DFT results

formula, symmetry, functional, absorptive part ε_2 of the interband dielectric function averaged from 800 to 2500 nm
MgPdPt, Pnma, r²SCAN, 36
Pd4AuSb, C2/m, r²SCAN, 37
CrFePt2, I-4m2, r²SCAN, 40
Y4GaC2S, P-6m2, r²SCAN, 12
Ta4BP, P4/mcc, r²SCAN, 43
Co3PtTe8, C2/m, r2SCAN+rVV10, 23
Zr5NiPb3, P63/mcm, r²SCAN, 29
La4NiB14, P4/mnc, r²SCAN, 28
BaLa2Pt9, R-3m, r²SCAN, 39
TaRu2Zn, P4/mmm, r²SCAN, 23
Ni2AuGa2, P4/mbm, r²SCAN, 25
La4Ni3Al16, P4/mmm, r²SCAN, 38
ZrNb3Sn2C2, P3m1, r²SCAN, 35
TiWSi, Pnma, r²SCAN, 35
Sr2Au7Ge, P-4m2, r²SCAN, 41
MgRuBi, I4/mmm, r²SCAN, 11
CaIrAlSi2, I-4m2, r²SCAN, 22
Nb2AlB6, P6/mmm, r²SCAN, 33
Cu2Ag5, I4/mmm, r²SCAN, 5.3
Co2MnAl, P4/mmm, r²SCAN, 27
Zr3CoB7, Cmcm, r²SCAN, 33
La6Ir2SeS3, C2/m, r2SCAN+rVV10, 19
Sc3PtGaAl2Ge2, Amm2, r²SCAN, 19
Ti3Ni4Ga2, P-3m1, r²SCAN, 40
SrNi2Sn, P63/mmc, r²SCAN, 8.3
TaCoIr, P63/mmc, r²SCAN, 27
La3BiN, P63/mmc, r2SCAN+rVV10, 27
NaCaPt2P2, Pmc21, r²SCAN, 6.7
NiPt2Zn3, P4/mmm, r²SCAN, 24
AlTi7N8, Fm-3m, r²SCAN, 22
Zr5Ge2, C2/c, r²SCAN, 40
Y3PtGe3, C2/m, r²SCAN, 27